Simulation summary

the gas-phase reaction WO → W + O was studied in a collision-limit estimate on PBE0-D3(BJ) (remark: not checked against measurements; spin-orbit coupling is treated only roughly; a ground state's spin is unsure), where its upper bound on log10(k∞/s⁻¹) at 200 °C equals -55.0, its upper bound on log10(k∞/s⁻¹) at 300 °C equals -42.6 and its upper bound on log10(k∞/s⁻¹) at 400 °C equals -33.9.

Within a collision-limit estimate on PBE0-D3(BJ), the gas-phase reaction FeBr2 → FeBr + Br (remark: not checked against measurements; a ground state's spin is unsure) is found to have an upper bound on log10(k∞/s⁻¹) at 200 °C of -28.6, an upper bound on log10(k∞/s⁻¹) at 300 °C of -20.7 and an upper bound on log10(k∞/s⁻¹) at 400 °C of -15.2.

the gas-phase reaction [LaF3]2 → 2 LaF3 was studied in a collision-limit estimate on r²SCAN-D4//PBE0-D3(BJ) (remark: not checked against measurements), where its upper bound on log10(k∞/s⁻¹) at 200 °C equals -3.8, its upper bound on log10(k∞/s⁻¹) at 300 °C equals 0.1 and its upper bound on log10(k∞/s⁻¹) at 400 °C equals 2.9.

the gas-phase reaction Mg(SiH3)2 → Mg(SiH3) + SiH3 was studied in a collision-limit estimate on CCSD(T)//PBE0-D3(BJ) (remark: not checked against measurements), where its upper bound on log10(k∞/s⁻¹) at 200 °C equals -10.0, its upper bound on log10(k∞/s⁻¹) at 300 °C equals -5.2 and its upper bound on log10(k∞/s⁻¹) at 400 °C equals -1.9.

Within a collision-limit estimate on ωB97M(2)//PBE0-D3(BJ), the gas-phase reaction Mo(NEt2)4 → Mo(NEt2)3 + NEt2 (remark: not checked against measurements) is found to have an upper bound on log10(k∞/s⁻¹) at 200 °C of -11.7, an upper bound on log10(k∞/s⁻¹) at 300 °C of -5.9 and an upper bound on log10(k∞/s⁻¹) at 400 °C of -1.8.

Within a collision-limit estimate on ωB97M-V//PBE0-D3(BJ), the gas-phase reaction Zr(vinyl)Cl3 → ZrCl3 + vinyl (remark: not checked against measurements) is found to have an upper bound on log10(k∞/s⁻¹) at 200 °C of -17.8, an upper bound on log10(k∞/s⁻¹) at 300 °C of -11.5 and an upper bound on log10(k∞/s⁻¹) at 400 °C of -7.1.

Within a collision-limit estimate on r²SCAN-D4//PBE0-D3(BJ), the gas-phase reaction PMe → P + Me (remark: not checked against measurements) is found to have an upper bound on log10(k∞/s⁻¹) at 200 °C of -13.2, an upper bound on log10(k∞/s⁻¹) at 300 °C of -8.1 and an upper bound on log10(k∞/s⁻¹) at 400 °C of -4.5.

Within a collision-limit estimate on ωB97M(2)//PBE0-D3(BJ), the gas-phase reaction Zn(OH) → Zn + OH (remark: not checked against measurements) is found to have an upper bound on log10(k∞/s⁻¹) at 200 °C of -5.4, an upper bound on log10(k∞/s⁻¹) at 300 °C of -1.9 and an upper bound on log10(k∞/s⁻¹) at 400 °C of 0.6.

Within a collision-limit estimate on PBE0-D3(BJ), the gas-phase reaction GeF2Cl2 → GeF2Cl + Cl (remark: not checked against measurements) is found to have an upper bound on log10(k∞/s⁻¹) at 200 °C of -24.2, an upper bound on log10(k∞/s⁻¹) at 300 °C of -17.0 and an upper bound on log10(k∞/s⁻¹) at 400 °C of -11.9.

the gas-phase reaction ZrMe2 → ZrMe + Me was studied in a collision-limit estimate on r²SCAN-D4//PBE0-D3(BJ) (remark: not checked against measurements; a ground state's spin is unsure), where its upper bound on log10(k∞/s⁻¹) at 200 °C equals -14.3, its upper bound on log10(k∞/s⁻¹) at 300 °C equals -8.8 and its upper bound on log10(k∞/s⁻¹) at 400 °C equals -5.0.

the gas-phase reaction Hf(NMe2)3(hfac) → Hf(NMe2)3 + hfac (hfac: hexafluoroacetylacetonato) was studied in a collision-limit estimate on ωB97M-V//PBE0-D3(BJ) (remark: not checked against measurements), where its upper bound on log10(k∞/s⁻¹) at 200 °C equals -40.0, its upper bound on log10(k∞/s⁻¹) at 300 °C equals -29.2 and its upper bound on log10(k∞/s⁻¹) at 400 °C equals -21.7.

the gas-phase reaction SBr → S + Br was studied in a collision-limit estimate on CCSD(T)//PBE0-D3(BJ) (remark: not checked against measurements), where its upper bound on log10(k∞/s⁻¹) at 200 °C equals -10.3, its upper bound on log10(k∞/s⁻¹) at 300 °C equals -5.9 and its upper bound on log10(k∞/s⁻¹) at 400 °C equals -2.8.

the gas-phase reaction TiHCl3 → TiCl3 + H was studied in a collision-limit estimate on ωB97M-V//PBE0-D3(BJ) (remark: not checked against measurements), where its upper bound on log10(k∞/s⁻¹) at 200 °C equals -5.7, its upper bound on log10(k∞/s⁻¹) at 300 °C equals -1.9 and its upper bound on log10(k∞/s⁻¹) at 400 °C equals 0.8.

the gas-phase reaction Sn(dmae)2 → Sn(dmae) + dmae (dmae: 2-dimethylaminoethoxo) was studied in a collision-limit estimate on ωB97M(2)//PBE0-D3(BJ) (remark: not checked against measurements), where its upper bound on log10(k∞/s⁻¹) at 200 °C equals -22.9, its upper bound on log10(k∞/s⁻¹) at 300 °C equals -15.1 and its upper bound on log10(k∞/s⁻¹) at 400 °C equals -9.7.

the gas-phase reaction ReO3(OtBu) → ReO3 + OtBu was studied in a collision-limit estimate on r²SCAN-D4//PBE0-D3(BJ) (remark: not checked against measurements), where its upper bound on log10(k∞/s⁻¹) at 200 °C equals -27.1, its upper bound on log10(k∞/s⁻¹) at 300 °C equals -18.9 and its upper bound on log10(k∞/s⁻¹) at 400 °C equals -13.2.

the gas-phase reaction Cr(CO)5(PF3) → Cr(CO)4(PF3) + CO was studied in a collision-limit estimate on PBE0-D3(BJ) (remark: not checked against measurements), where its upper bound on log10(k∞/s⁻¹) at 200 °C equals -3.1, its upper bound on log10(k∞/s⁻¹) at 300 °C equals 0.6 and its upper bound on log10(k∞/s⁻¹) at 400 °C equals 3.2.

the gas-phase reaction RhCl(PF3)2 → Rh(PF3)2 + Cl was studied in a collision-limit estimate on ωB97M-V//PBE0-D3(BJ) (remark: not checked against measurements), where its upper bound on log10(k∞/s⁻¹) at 200 °C equals -21.9, its upper bound on log10(k∞/s⁻¹) at 300 °C equals -15.0 and its upper bound on log10(k∞/s⁻¹) at 400 °C equals -10.2.

the gas-phase reaction IrCp(chd) → Ir(chd) + Cp (chd: 1,3-cyclohexadiene) was studied in a collision-limit estimate on CCSD(T)//PBE0-D3(BJ) (remark: not checked against measurements), where its upper bound on log10(k∞/s⁻¹) at 200 °C equals -36.9, its upper bound on log10(k∞/s⁻¹) at 300 °C equals -26.8 and its upper bound on log10(k∞/s⁻¹) at 400 °C equals -19.7.

the gas-phase reaction Ni(CO)3(thf) → Ni(CO)3 + THF (thf: tetrahydrofuran) was studied in a collision-limit estimate on CCSD(T)//PBE0-D3(BJ) (remark: not checked against measurements), where its upper bound on log10(k∞/s⁻¹) at 200 °C equals 11.8 and its upper bound on log10(k∞/s⁻¹) at 300 °C equals 12.9.

the gas-phase reaction Zr(OMe)4(OMe2) → Zr(OMe)4 + Me2O was studied in a collision-limit estimate on r²SCAN-D4//PBE0-D3(BJ) (remark: not checked against measurements; at the collision or kT/h limit), where its upper bound on log10(k∞/s⁻¹) at 300 °C equals 13.1.

Within a collision-limit estimate on r²SCAN-D4//PBE0-D3(BJ), the gas-phase reaction Mo(EtCp)2H2 → Mo(EtCp)2H + H (remark: not checked against measurements) is found to have an upper bound on log10(k∞/s⁻¹) at 200 °C of -13.4, an upper bound on log10(k∞/s⁻¹) at 300 °C of -8.1 and an upper bound on log10(k∞/s⁻¹) at 400 °C of -4.3.

the gas-phase reaction MoO2Cl2(thf) → MoO2Cl2 + THF (thf: tetrahydrofuran) was studied in a collision-limit estimate on ωB97M(2)//PBE0-D3(BJ) (remark: not checked against measurements; at the collision or kT/h limit), where its upper bound on log10(k∞/s⁻¹) at 300 °C equals 13.1.

Within a collision-limit estimate on ωB97M-V//PBE0-D3(BJ), the gas-phase reaction Sn(NMe2)3 → Sn(NMe2)2 + NMe2 (remark: not checked against measurements; at the collision or kT/h limit) is found to have an upper bound on log10(k∞/s⁻¹) at 400 °C of 13.1.

the gas-phase reaction InCl2(hfac) → InCl2 + hfac (hfac: hexafluoroacetylacetonato) was studied in a collision-limit estimate on CCSD(T)//PBE0-D3(BJ) (remark: not checked against measurements), where its upper bound on log10(k∞/s⁻¹) at 200 °C equals -19.7, its upper bound on log10(k∞/s⁻¹) at 300 °C equals -12.6 and its upper bound on log10(k∞/s⁻¹) at 400 °C equals -7.6.